LAK on r²SCAN geometries predicts that an O atom (bonded to 1 In and 3 Zn; 3.44 Å from the defect) at an O vacancy (charge 0; the missing O was bonded to 2 Ga and 1 Zn; nearest metals Ga at 1.3 Å, Zn at 1.9 Å, Ga at 2.5 Å, Ga at 3.1 Å and Zn at 3.4 Å) in non-crystalline InGaZnO4 (remark: such values missed their lab check; a learned potential made the glass) has a ¹⁷O QCC (C_Q) of -2.67 MHz.